gas-phase dissociative electron attachment e⁻ + AsMe2(OiPr) → AsMe2⁻ + OiPr by CCSD(T)//ωB97X-D3(BJ) (remark: not checked against measurements) -> thermochemical threshold at 0 K 2.54 eV
the gas-phase dissociative electron attachment e⁻ + WCl5(OSiMe3) → WCl4(OSiMe3) + Cl⁻ by ωB97M-V//ωB97X-D3(BJ) (remark: not checked against measurements; far from the other functionals) -> thermochemical threshold at 0 K -1.62 eV